DFT results

Pb3SnSeSTe2 (space group Cm) was studied in Hartree-Fock (remark: doubtful: it includes the strain energy of another functional's geometry), where its energy relative to the Pm order with 40% unlike pairs equals 2.456 meV/atom.